DFT results

r2SCAN on HSE06 geometries predicts that Al on Si's site next to F on O's site in HfSiO4 (I41/amd) (charge -1, spin 1/2, about Cs symmetry, nucleus: F with 1 Al at 1.74 Å and 2 Hf at 2.23 to 2.35 Å, part of the defect, 2.23 Å from the atom with the most spin) (remark: this charge is never the stable one; in a test radical the isotropic part was over 25% off the all-electron value) has an isotropic ¹⁹F hyperfine coupling constant of 15.4 MHz and an anisotropic ¹⁹F hyperfine constant b (A∥ = a + 2b) of 17.7 MHz.
HSE06 hybrid DFT predicts that H at an interstitial site adjacent to F incorporated on the O sublattice in polar orthorhombic HfO₂ (Pca2₁, No. 29) (charge -1, spin 1/2, on the O site with 3 Hf at a mean 2.10 Å, about C1 symmetry, nucleus: F with 1 H at 2.09 Å and 4 Hf at 2.09 to 2.67 Å, part of the defect, 2.54 Å from the atom with the most spin) (remark: this charge is never the stable one; the electron may be partly the host's own; in a test radical the isotropic part was over 25% off the all-electron value) has an isotropic ¹⁹F hyperfine coupling constant of 62.9 MHz and an anisotropic ¹⁹F hyperfine constant b (A∥ = a + 2b) of 21.7 MHz.
DD-PBE0 on HSE06 geometries predicts that H at an interstitial site adjacent to F incorporated on the O sublattice in α-quartz GeO₂ (charge +1, spin 1/2, about C1 symmetry, nucleus: F with 1 Ge at 1.72 Å, part of the defect, 3.08 Å from the atom with the most spin) (remark: this charge is never the stable one) has an isotropic ¹⁹F hyperfine coupling constant of 4.61 MHz, an anisotropic ¹⁹F hyperfine constant b (A∥ = a + 2b) of 1.30 MHz and a Voronoi spin population of the atom of 0.000 electrons.
HSE06 hybrid DFT gives Mn incorporated on the Ga sublattice adjacent to F incorporated on the N sublattice in wurtzite GaN (charge -1, spin 5/2, about C1 symmetry, nucleus: F with 2 Ga at 1.88 to 2.13 Å and 1 Mn at 2.09 Å, part of the defect, 2.09 Å from the atom with the most spin) (remark: in a test radical the isotropic part was over 25% off the all-electron value) an isotropic ¹⁹F hyperfine coupling constant of 84.6 MHz and an anisotropic ¹⁹F hyperfine constant b (A∥ = a + 2b) of 9.33 MHz.